[revPBE] NbO6Sr2Ti (space group No. 87) (remark: doubtful: it includes the strain energy of another functional's geometry): formation energy = -2.83 eV/atom
[DFT (PBE)] HfO6Pb2Ti (space group No. 87) (remark: doubtful: it includes the strain energy of another functional's geometry): formation energy = -2.47 eV/atom
[MACE-MPA-0 (machine-learned potential)] ClH2Na2P (space group No. 6) (remark: doubtful: it includes the strain energy of another functional's geometry): formation energy = -0.61 eV/atom
[r2SCAN meta-GGA] ZrTaSi4 (space group Pmma) (remark: doubtful: it includes the strain energy of another functional's geometry): formation energy = -0.43 eV/atom